With r2SCAN, we obtain for tetragonal La2Ir4Sb3As [P-4m2] an interband ε2 (0.5 eV) of 51, an interband ε2 (0.75 eV) of 19, an interband ε2 (1 eV) of 19, an interband ε2 (1.25 eV) of 21, an interband ε2 (1.5 eV) of 20 and an interband ε2 (2 eV) of 16.

With r2SCAN, we obtain for orthorhombic Mg5NbIr6 [Immm] an interband ε2 (0.5 eV) of 68, an interband ε2 (0.75 eV) of 47, an interband ε2 (1 eV) of 22, an interband ε2 (1.25 eV) of 16, an interband ε2 (1.5 eV) of 18 and an interband ε2 (2 eV) of 21.

With r2SCAN+rVV10, we obtain for tetragonal Sn4AsTe3 [P4/mmm] an interband ε2 (0.5 eV) of 31, an interband ε2 (0.75 eV) of 6.4, an interband ε2 (1 eV) of 13, an interband ε2 (1.25 eV) of 43, an interband ε2 (1.5 eV) of 76 and an interband ε2 (2 eV) of 42.

Calculations on Zr2PdPt9 [P4/mmm] with r2SCAN yield an interband ε2 (3 eV) of 19 and an interband ε2 (5 eV) of 9.1.

Calculations on tetragonal Pd14ZnAl [P4/mmm] with r2SCAN yield an interband ε2 (0.5 eV) of 95, an interband ε2 (0.75 eV) of 68, an interband ε2 (1 eV) of 52, an interband ε2 (1.25 eV) of 36, an interband ε2 (1.5 eV) of 27 and an interband ε2 (2 eV) of 19.

Calculations on tetragonal Ca3ScPt4 [P4/mmm] with r2SCAN yield an interband ε2 (0.5 eV) of 39, an interband ε2 (0.75 eV) of 39, an interband ε2 (1 eV) of 62, an interband ε2 (1.25 eV) of 42, an interband ε2 (1.5 eV) of 25 and an interband ε2 (2 eV) of 11.

Calculations on Cu3Ag [C2/m] with r2SCAN yield an interband ε2 (0.5 eV) of 78, an interband ε2 (0.75 eV) of 25, an interband ε2 (1 eV) of 9.0, an interband ε2 (1.25 eV) of 3.9, an interband ε2 (1.5 eV) of 2.2 and an interband ε2 (2 eV) of 6.3.

Calculations on orthorhombic La2RhGe3 [Fmmm] with r2SCAN yield an interband ε2 (0.5 eV) of 53, an interband ε2 (0.75 eV) of 30, an interband ε2 (1 eV) of 21, an interband ε2 (1.25 eV) of 21, an interband ε2 (1.5 eV) of 23 and an interband ε2 (2 eV) of 19.

Calculations on Zr2FeZn [P4/mmm] with r2SCAN yield an interband ε2 (0.5 eV) of 50, an interband ε2 (0.75 eV) of 43, an interband ε2 (1 eV) of 33, an interband ε2 (1.25 eV) of 25, an interband ε2 (1.5 eV) of 19 and an interband ε2 (2 eV) of 18.

Calculations on orthorhombic CaMg2Sn3 [Cmmm] with r2SCAN yield an interband ε2 (3 eV) of 10 and an interband ε2 (5 eV) of 4.6.

Calculations on cubic CeZn [Pm-3m] with r2SCAN yield an interband ε2 (3 eV) of 10 and an interband ε2 (5 eV) of 6.7.

Calculations on Mo2Pt [C2/m] with r2SCAN yield an interband ε2 (3 eV) of 27 and an interband ε2 (5 eV) of 12.

With r2SCAN, we obtain for SrCa3Au4 [P4/mmm] an interband ε2 (0.5 eV) of 14, an interband ε2 (0.75 eV) of 5.2, an interband ε2 (1 eV) of 3.7, an interband ε2 (1.25 eV) of 3.5, an interband ε2 (1.5 eV) of 3.4 and an interband ε2 (2 eV) of 3.5.

Calculations on orthorhombic Pd3Ag [Cmmm] with r2SCAN yield an interband ε2 (0.5 eV) of 61, an interband ε2 (0.75 eV) of 40, an interband ε2 (1 eV) of 30, an interband ε2 (1.25 eV) of 25, an interband ε2 (1.5 eV) of 21 and an interband ε2 (2 eV) of 16.

Calculations on orthorhombic La2GaSn [Amm2] with r2SCAN yield an interband ε2 (0.5 eV) of 13, an interband ε2 (0.75 eV) of 12, an interband ε2 (1 eV) of 19, an interband ε2 (1.25 eV) of 19, an interband ε2 (1.5 eV) of 16 and an interband ε2 (2 eV) of 18.

Calculations on Nb3Mo5 [Im-3m] with r2SCAN yield an interband ε2 (0.5 eV) of 30, an interband ε2 (0.75 eV) of 31, an interband ε2 (1 eV) of 32, an interband ε2 (1.25 eV) of 33, an interband ε2 (1.5 eV) of 32 and an interband ε2 (2 eV) of 25.

With r2SCAN, we obtain for monoclinic PtSbP [P2_1/c] an interband ε2 (0.5 eV) of 2.8, an interband ε2 (0.75 eV) of 2.7, an interband ε2 (1 eV) of 3.9, an interband ε2 (1.25 eV) of 6.3, an interband ε2 (1.5 eV) of 14 and an interband ε2 (2 eV) of 24.

Calculations on tetragonal CaPtGa3 [I4mm] with r2SCAN yield an interband ε2 (0.5 eV) of 32, an interband ε2 (0.75 eV) of 28, an interband ε2 (1 eV) of 30, an interband ε2 (1.25 eV) of 33, an interband ε2 (1.5 eV) of 34 and an interband ε2 (2 eV) of 18.

With r2SCAN+rVV10, we obtain for orthorhombic BaIrSb2 [Cmcm] an interband ε2 (3 eV) of 8.9 and an interband ε2 (5 eV) of 8.0.

With r2SCAN, we obtain for tetragonal Mg9InAl2 [P4/mmm] an interband ε2 (0.5 eV) of 83, an interband ε2 (0.75 eV) of 28, an interband ε2 (1 eV) of 67, an interband ε2 (1.25 eV) of 64, an interband ε2 (1.5 eV) of 26 and an interband ε2 (2 eV) of 18.

With r2SCAN, we obtain for Mg3NiPt2 [Cmmm] an interband ε2 (3 eV) of 9.1 and an interband ε2 (5 eV) of 5.1.

With r2SCAN, we obtain for orthorhombic Ta5W [Cmmm] an interband ε2 (3 eV) of 17 and an interband ε2 (5 eV) of 15.

With r2SCAN, we obtain for tetragonal CaTa2Ir2 [I4/mmm] an interband ε2 (3 eV) of 12 and an interband ε2 (5 eV) of 11.

With r2SCAN, we obtain for tetragonal HoTiSi [P4/nmm] an interband ε2 (0.5 eV) of 19, an interband ε2 (0.75 eV) of 19, an interband ε2 (1 eV) of 19, an interband ε2 (1.25 eV) of 24, an interband ε2 (1.5 eV) of 17 and an interband ε2 (2 eV) of 20.

With r2SCAN, we obtain for hexagonal Zr5GaSi3 [P6_3/mcm] an interband ε2 (3 eV) of 14 and an interband ε2 (5 eV) of 12.

Calculations on SrPdZrTe3 [P21/m] with r2SCAN+rVV10 yield an interband ε2 (3 eV) of 10 and an interband ε2 (5 eV) of 9.9.

With r2SCAN, we obtain for orthorhombic Nb12In3Al [Pmmm] an interband ε2 (3 eV) of 21 and an interband ε2 (5 eV) of 9.5.

Calculations on tetragonal Ca2ZnIn8 [P4/mmm] with r2SCAN yield an interband ε2 (0.5 eV) of 160, an interband ε2 (0.75 eV) of 82, an interband ε2 (1 eV) of 53, an interband ε2 (1.25 eV) of 47, an interband ε2 (1.5 eV) of 32 and an interband ε2 (2 eV) of 16.

Calculations on Pd2CuAu6 [C2/m] with r2SCAN yield an interband ε2 (3 eV) of 8.8 and an interband ε2 (5 eV) of 5.0.

Calculations on orthorhombic CuAu5 [Amm2] with r2SCAN yield an interband ε2 (3 eV) of 7.3 and an interband ε2 (5 eV) of 4.6.

Calculations on hexagonal Y3Mg3ZnGa2 [P-62m] with r2SCAN yield an interband ε2 (0.5 eV) of 38, an interband ε2 (0.75 eV) of 34, an interband ε2 (1 eV) of 39, an interband ε2 (1.25 eV) of 33, an interband ε2 (1.5 eV) of 30 and an interband ε2 (2 eV) of 25.

Calculations on LiZrSe2 [P-3m1] with r2SCAN yield an interband ε2 (0.5 eV) of 0.32, an interband ε2 (0.75 eV) of 1.6, an interband ε2 (1 eV) of 1.4, an interband ε2 (1.25 eV) of 0.93, an interband ε2 (1.5 eV) of 0.65 and an interband ε2 (2 eV) of 2.0.